We ran r2SCAN shifted to the HSE06 gap on KZn4SbO7 (P6_3mc, #186) and found that its refractive index at 589 nm (across c) is 1.96 and its refractive index at 589 nm (along c) is 1.97.
When Rb3CeY3Se8 (R-3m, #166) is calculated with r2SCAN+rVV10 shifted to the HSE06 gap, the refractive index at 589 nm (across c) is 2.60 and the refractive index at 589 nm (along c) is 2.25.
When Sr2GaUO6 (P2_1/c, #14) is calculated with r2SCAN+U shifted to the HSE06 gap, the refractive index at 589 nm (along b) is 2.01, the refractive index at 589 nm (at 15° from c) is 2.01 and the refractive index at 589 nm (at 21° from a) is 2.02.
We ran r2SCAN shifted to the HSE06 gap on Bi2O2(SeO4) (Ccce, #68) and found that its refractive index at 589 nm (along a) is 2.29, its refractive index at 589 nm (along b) is 2.25 and its refractive index at 589 nm (along c) is 2.29.